The band of the Si-H stretch of SiH3 bonded to Ge (2 modes per cell) at the reacting site after the step Si2H6(g) → SiH3* + SiH3* (at two bonded surface atoms (bare Ge and bare Ge)) on otherwise H-terminated Si(110) (cell area 1.3 nm²) was studied in r2SCAN+rVV10 (remark: not checked against measurements; this method's intensities are noisy on Si and Ge, and weak ones by twofold or more; the product may have lower forms), where its infrared intensity (per cell, field normal to the surface) equals 0.3 km/mol.
The band of the twist of CH2 bonded to C and Si (mixed with the rock of CH3 bonded to C; the lower in wavenumber of 2 such; one mode per cell) at the reacting site after the step O-H* + Si(nPr)Cl3 → O-Si(nPr)Cl2* + HCl on α-cristobalite SiO2(101) with 4.9 single silanols per nm² (1.6 nm² cell) was studied in r2SCAN+rVV10 (remark: not checked against measurements; the product may have lower forms), where its infrared intensity (per cell, field normal to the surface) equals 1.3 km/mol.